Formula  Space group  System  Theory  Remark  Result
HfVMn4 intermetallic  F-43m, No. 216  zirconium on the hafnium site, substituted fraction x = 1/4  r²SCAN  doubtful  substitution energy E_sub 0.13 eV
MgO5SiV  Cc, No. 9  neutral vanadium vacancy, 32-atom host supercell  PBEsol  -  computed energy gap between occupied and unoccupied states 0.523 eV
Ti4Nb3 intermetallic  P21/m, No. 11  neutral titanium antisite on the niobium site (site 1 of 3), niobium-rich, 28 atoms/cell  PBEsol  -  ΔE_f 0.04 eV
ruthenium silver oxide RuAgO3  Pmmm, No. 47  neutral ruthenium vacancy, 30-atom host supercell  LDA  -  near-Fermi-level density of states (DOS, window half-width ≈ 0.4 eV) 0.516 states/eV per atom